Calculated properties

Within r2SCAN+rVV10, the reaction O-Ti(OtBu)3* + H2O → O-Ti(OH)(OtBu)2* + tBuOH (co-reactant's ligand exchange; following O-H* + Ti(OtBu)4 → O-Ti(OtBu)3* + tBuOH; the grafted Ti is bonded to one O of the surface) on α-cristobalite SiO2(101) surface with 4.9 single silanol groups/nm² (calculated in a cell of 1.63 square nanometers) is found to have a d(Ti–O) of the new bond in the product of 1.82 angstrom and a d(H–O) of the new bond in the product of 0.98 angstrom.